{"compound": "monoclinic W₂S₃Se", "space_group": "Pc, no. 7", "method": "HSE06+D3", "mean spacing of the layers [Å]": 6.397}
{"compound": "monoclinic MoWSSe₃", "space_group": "Pm, no. 6", "method": "r2SCAN+D3(BJ)", "mean spacing of the layers [Å]": 6.449}
{"compound": "Ge2SeTe", "space_group": "P21/m", "method": "rev-vdW-DF2", "mean spacing of the layers [Å]": 11.75}
{"compound": "monoclinic GaIn₃Se₄", "space_group": "Cm, no. 8", "method": "r2SCAN+D3(BJ)", "mean spacing of the layers [Å]": 8.384}
{"compound": "monoclinic Hf₂S₃Te", "space_group": "Pm, no. 6", "method": "HSE06+D3", "mean spacing of the layers [Å]": 6.399}
{"compound": "monoclinic Ga₂InTe₂Se", "space_group": "Cm, no. 8", "method": "HSE06+D3", "mean spacing of the layers [Å]": 7.851}
{"compound": "monoclinic TlCl₂Br", "space_group": "Cm, no. 8", "method": "HSE06+D3", "mean spacing of the layers [Å]": 6.327}
{"compound": "monoclinic InBiSb₂Se₆", "space_group": "Cm, no. 8", "method": "HSE06+D3", "mean spacing of the layers [Å]": 9.697}
{"compound": "AsSe2", "space_group": "C2/m", "method": "HSE06+D3", "mean spacing of the layers [Å]": 5.062}
{"compound": "monoclinic CaSr₂I₆", "space_group": "C2/m, no. 12", "method": "HSE06+D3", "mean spacing of the layers [Å]": 7.180}
{"compound": "trigonal CoS₂O₆F₂", "space_group": "P3̄, no. 147", "system": "2D sheet, N = 2 layers", "method": "r2SCAN+rVV10", "remark": "doubtful", "mean spacing of the layers [Å]": 6.701}
{"compound": "HfZrS4", "space_group": "C2/m", "method": "r2SCAN+D3(BJ)", "mean spacing of the layers [Å]": 5.861}
{"compound": "monoclinic Ta₂FeS₆", "space_group": "C2/m, no. 12", "method": "r2SCAN+rVV10", "mean spacing of the layers [Å]": 5.972}
{"compound": "monoclinic SnTiSe₄", "space_group": "P2/c, no. 13", "method": "HSE06+D3", "mean spacing of the layers [Å]": 6.261}
{"compound": "β-TeI", "space_group": "C2/m", "method": "r2SCAN+D3(BJ)", "mean spacing of the layers [Å]": 7.848}
{"compound": "Ti2VSn2S10", "space_group": "C2/m", "method": "r2SCAN+D3(BJ)", "mean spacing of the layers [Å]": 5.790}
{"compound": "monoclinic Mo₂WSSe₅", "space_group": "Cm, no. 8", "method": "HSE06+D3", "mean spacing of the layers [Å]": 6.524}
{"compound": "monoclinic InPtF₆", "space_group": "C2/m, no. 12", "method": "r2SCAN+D3(BJ)", "mean spacing of the layers [Å]": 4.126}
{"compound": "monoclinic ZrHf₂S₄Te₂", "space_group": "C2/m, no. 12", "method": "HSE06+D3", "mean spacing of the layers [Å]": 6.475}
{"compound": "monoclinic TiZrHf₂S₈", "space_group": "Pm, no. 6", "method": "HSE06+D3", "mean spacing of the layers [Å]": 5.977}
{"compound": "As2S2Se", "space_group": "P21/c", "method": "HSE06+D3", "mean spacing of the layers [Å]": 4.558}
{"compound": "monoclinic ZrHfSSe₃", "space_group": "Cm, no. 8", "method": "r2SCAN+D3(BJ)", "mean spacing of the layers [Å]": 6.127}
{"compound": "monoclinic Zr₄Se₃Te₅", "space_group": "Pm, no. 6", "method": "r2SCAN+D3(BJ)", "mean spacing of the layers [Å]": 6.582}
{"compound": "monoclinic Pt₂Sn₂TiSe₁₀", "space_group": "C2/m, no. 12", "method": "r2SCAN+D3(BJ)", "mean spacing of the layers [Å]": 5.923}